With r²SCAN+rVV10, we obtain for rhombohedral titanium trifluoride (space group R3̄c) a cohesive energy (E_c) of 5.56 eV/atom. Experiment gives TiF3 (R-3c) a cohesive energy of 5.36 eV per atom (heats of formation).
With r2SCAN, we obtain for C15 LuRh2 (space group Fd-3m) a cohesive energy (E_c) of 5.83 eV/atom.
Calculations on alpha-SnSe (space group Pnma) with r²SCAN+rVV10 yield a cohesive energy (E_c) of 3.56 eV/atom. When it is measured, the cohesive energy is 619 kJ/mol (heats of formation).
Calculations on beta-selenium tetrachloride with r²SCAN+rVV10 yield a cohesive energy (E_c) of 2.11 eV/atom.
With r2SCAN, we obtain for Lu2O3 (space group Ia-3) a cohesive energy (E_c) of 7.24 eV/atom.
Calculations on GdCd4O(BO3)3 (space group Cm) with r²SCAN+rVV10 yield a cohesive energy (E_c) of 5.43 eV/atom.
With r²SCAN+rVV10, we obtain for Na₂ZnGe₂Se₆ (space group I4/mcm) a cohesive energy (E_c) of 3.29 eV/atom.
With r²SCAN+rVV10, we obtain for gray arsenic a cohesive energy (E_c) of 3.06 eV/atom. In experiments on it, the cohesive energy is 290 kJ/mol (enthalpy of atomization).
Calculations on CrSb2 (space group Pnnm) with r2SCAN yield a cohesive energy (E_c) of 2.94 eV/atom.
Calculations on CdI2-type magnesium iodide (space group P3̄m1) (after r2SCAN+rVV10 structural relaxation) with AFQMC yield a cohesive energy (E_c) of 2.74 eV/atom. Experiment gives it a cohesive energy of 2.52 eV per atom (heats of formation).
Calculations on MnPd intermetallic (space group Pm3̄m) with r²SCAN+rVV10 yield a cohesive energy (E_c) of 4.50 eV/atom.
Calculations on the zinc indium sulfide Zn₃In₂S₆ (space group P3m1) with r²SCAN+rVV10 yield a cohesive energy (E_c) of 3.43 eV/atom.
With r²SCAN+rVV10, we obtain for Ga4SnSe7 (space group Pc) a cohesive energy (E_c) of 3.54 eV/atom.
With r²SCAN+rVV10, we obtain for rock-salt CsH (space group Fm-3m) a cohesive energy (E_c) of 1.85 eV/atom. When it is measured, the cohesive energy is 82 kcal/mol (atomization energy per formula unit).
With r2SCAN, we obtain for KI (space group Fm-3m) a cohesive energy (E_c) of 2.76 eV/atom. Experimentally, it has a cohesive energy of 124.3 kcal/mol (298 K).
Calculations on chalcopyrite manganese germanium diphosphide with r2SCAN yield a cohesive energy (E_c) of 3.75 eV/atom.
Calculations on ferrous metasilicate (space group Pbca) with r2SCAN yield a cohesive energy (E_c) of 5.87 eV/atom.
Calculations on Rb₄Ge(P₂Se₆)₂ (space group Pca2₁) with r2SCAN yield a cohesive energy (E_c) of 3.09 eV/atom.
With r2SCAN, we obtain for GaMo4S8 (space group F-43m) a cohesive energy (E_c) of 4.68 eV/atom.
Calculations on zinc-blende GaAs (space group F-43m) with r2SCAN yield a cohesive energy (E_c) of 3.30 eV/atom. In the lab, it shows a cohesive energy of 3.26 eV per atom (printed per chemical bond, four bonds per atom pair).
With r2SCAN, we obtain for Cs2AgBiCl6 double perovskite (space group Fm-3m) a cohesive energy (E_c) of 3.02 eV/atom.
Calculations on CaZn₂ intermetallic (space group Imma) with r2SCAN yield a cohesive energy (E_c) of 1.99 eV/atom.
Calculations on CeNiC2 (space group Amm2) with r2SCAN yield a cohesive energy (E_c) of 6.30 eV/atom.
Calculations on monoclinic lanthanum vanadate with r²SCAN+rVV10 yield a cohesive energy (E_c) of 6.74 eV/atom.
With r2SCAN, we obtain for ZnSO4·7H2O (space group P212121) a cohesive energy (E_c) of 3.71 eV/atom.
Calculations on tetragonal spinel lithium zinc niobate with r2SCAN yield a cohesive energy (E_c) of 5.44 eV/atom.
With r²SCAN+rVV10, we obtain for the manganese tantalum oxide Mn₃Ta₂O₈ (space group I4₁/a) a cohesive energy (E_c) of 6.45 eV/atom.
With r2SCAN, we obtain for W5Si3-type Cr₅Si₃ a cohesive energy (E_c) of 4.11 eV/atom.
With r²SCAN+rVV10, we obtain for Zr3Al (space group Pm-3m) a cohesive energy (E_c) of 5.73 eV/atom.
Calculations on trigonal Se (space group P3221) with r2SCAN yield a cohesive energy (E_c) of 2.53 eV/atom. In experiments on it, the cohesive energy is 2.35 eV per atom (sublimation energy).
Calculations on defect chalcopyrite cadmium indium telluride with r2SCAN yield a cohesive energy (E_c) of 2.64 eV/atom.
Calculations on BaGa₂Si₂O₈ (space group C2/c) with r²SCAN+rVV10 yield a cohesive energy (E_c) of 5.94 eV/atom.